Calculated properties

Crystal  Symmetry  Case  Method  Remark  Result
CrInCs2I5Cl  I4mm, #107  -  PBEsol  not the ground state; doubtful: the cell and its end members may not have kept one structure  formation energy referenced to the Fm-3m phases of Cs2InCrCl6 and Cs2InCrI6 7.173 meV per atom
IrBa4S6  R-3c, #167  -  MACE-MPA-0 (machine-learned potential)  -  ΔEf -1.55 eV atom⁻¹
Sc2SbBi  Pbcm, #57  -  HSE12s  -  near-Fermi-level density of states (DOS, window half-width ≈ 0.4 eV) 0.169 states/eV per atom
InAlO3  Cmc21  -  r2SCAN  -  hole effective mass (harmonic mean over directions) 1.743 m₀
orthorhombic iridium monosilicide(010)  -  film 8.1 angstroms in thickness  vdW-DF3-opt1  -  near-Fermi-level density of states (DOS, window half-width ≈ 0.2 eV) 0.470 states/eV per atom
Cr2ScTe4(001)  C2/m, #12  film 18.4 angstroms in thickness  r2SCAN  -  work function φ 5.08 eV
Ta3Mo4  -  (001) film, about 11 Å thick ({100} on the underlying cubic axes), with W for the outermost Mo  LDA  -  work function φ 4.51 eV
NbTi5C2N4  P3m1, #156  neutral antisite niobium on the titanium sublattice (site 4 of 5), 48-atom host supercell  r2SCAN  -  mean outward relaxation of the nearest neighbours around the defect 0.042 Å